Mg2Ba6Sb2Te5 (R-3m, no. 166), neutral vacancy on the Te sublattice (V_Te)
functional: r2SCAN+rVV10
change in total cell magnetization due to one vacancy: 1 μB

Mo7WEr8O24 (P1, no. 1), neutral vacancy on the Mo sublattice (V_Mo)
functional: r2SCAN+U
remark: 4f moments left out
change in total cell magnetization due to one vacancy: 0.00 μB

Y4As2Te3 (P-3m1, no. 164), neutral vacancy on the Te sublattice (V_Te)
functional: r2SCAN+rVV10
change in total cell magnetization due to one vacancy: 0.00 μB

AlCr2Ti2C3 (P6_3/mmc, no. 194), neutral vacancy on the Al sublattice (V_Al)
functional: r²SCAN
change in total cell magnetization due to one vacancy: 1.31 μB

MoTi7N8 (Amm2, no. 38), neutral vacancy on the N sublattice (V_N)
functional: r²SCAN
change in total cell magnetization due to one vacancy: 0.00 μB

InNi2Hf2Sb (I-42d, no. 122), neutral vacancy on the Ni sublattice (V_Ni)
functional: r²SCAN
change in total cell magnetization due to one vacancy: 0.00 μB

Cd6Cs4OS7 (P1, no. 1), neutral vacancy on the Cd sublattice (V_Cd)
functional: r2SCANh
change in total cell magnetization due to one vacancy: 0.00 μB

WSr3O6 (Cc, no. 9), neutral vacancy on the O sublattice (V_O)
functional: r²SCAN
change in total cell magnetization due to one vacancy: 0.00 μB

ZrPbCa2O6 (P-1, no. 2), neutral vacancy on the O sublattice (V_O)
functional: r²SCAN
change in total cell magnetization due to one vacancy: 0.00 μB

MoZr15O6N18 (R3, no. 146), neutral vacancy on the N sublattice (V_N)
functional: r²SCAN
change in total cell magnetization due to one vacancy: 1 μB

Zr2UC3 (P-3m1, no. 164), neutral vacancy on the C sublattice (V_C)
functional: r²SCAN
change in total cell magnetization due to one vacancy: 0.17 μB

MoWLa2N6 (C2, no. 5), neutral vacancy on the N sublattice (V_N)
functional: r²SCAN
change in total cell magnetization due to one vacancy: 1 μB